Q: What does HSE06+D3 give for K₂AgIn₃Se₆ (C2/c)?
A: The unit cell dimension a is 11.524 Å, the lattice parameter b is 11.522 Å, the unit cell dimension c is 21.058 Å and the angle β between lattice vectors a and c is 98.09 °.

Task: estimate the CAM-B3LYP result for MnPS3 (C2/m) (on the r2SCAN+rVV10 structure).
Answer: calculated E_g 5.87 eV
In the lab, MnPS3 (C2/m) shows an optical gap of 3.0 eV (monoclinic).